First-principles data

Calculations on Zr2SiAsTe2 [P-4m2] with BEEF-vdW yield a DOS near EF (about ±0.2 eV) of 0.261 states/eV per atom.
With SCAN+rVV10, we obtain for V2SiMoC4 [P3m1] (-1.5% biaxial strain in the (0001) plane) a DOS near EF (about ±0.2 eV) of 0.430 states/eV per atom, an energy difference ΔE with respect to the unstrained lattice of 5.694 meV atom⁻¹ and an average in-plane normal stress (+ tensile, − compressive) of -5.500 GPa.
Calculations on CoMn3Ni4 [P4/mmm] with OFR2 (remark: not the ground state) yield a DOS near EF (about ±0.2 eV) of 1.081 states/eV per atom, a spin polarization ratio near the Fermi energy of 22.94 % and a maximum local spin moment of 1.908 μ_B.
Calculations on Co7Ti [Fm-3m] with r2SCAN (remark: doubtful) yield a DOS near EF (about ±0.2 eV) of 0.509 states/eV per atom, a spin polarization ratio near the Fermi energy of -68.22 % and a maximum local spin moment of 2.023 μ_B.
With LDA, we obtain for Pb5Si3 [P-43m] a DOS near EF (about ±0.2 eV) of 0.171 states/eV per atom.
With r2SCAN-L, we obtain for ScGa3Al2 [P-3m1] a DOS near EF (about ±0.2 eV) of 0.235 states/eV per atom.
Calculations on RuB [P6_3/mmc] with PBEsol yield a DOS near EF (about ±0.2 eV) of 0.780 states/eV per atom, an average electron speed at the Fermi level of 3.817 10⁵ m/s, an isotropically averaged Drude plasma energy of 6.265 eV, an ωp (basal plane) of 5.454 eV, a Drude ħω_p (c-axis component) of 7.633 eV and a ⟨ρλ⟩ (orientational average) of 6.041 10⁻¹⁶ Ω m².
With HSE06, we obtain for Pt3P2 [P-4m2] (on the lattice of Rh3P2) a DOS near EF (about ±0.2 eV) of 0.346 states/eV per atom.
With HSE06, we obtain for MoAl [Fd-3m] a DOS near EF (about ±0.2 eV) of 0.169 states/eV per atom.
With LAK, we obtain for InY3S [Pm-3m] a DOS near EF (about ±0.2 eV) of 0.508 states/eV per atom.
Calculations on Au2Tl2Se3S [Amm2] (+1.2% uniaxial strain along [010]) with r2SCAN yield a DOS near EF (about ±0.2 eV) of 0.046 states/eV per atom, an energy difference ΔE with respect to the unstrained lattice of 0.315 meV atom⁻¹ and a uniaxial tensile stress (negative in compression) of 0.316 GPa.
With LDA, we obtain for SrPt3In2 [P6/mmm] (on the lattice of SrPt3Al2) (remark: doubtful) a DOS near EF (about ±0.2 eV) of 0.283 states/eV per atom.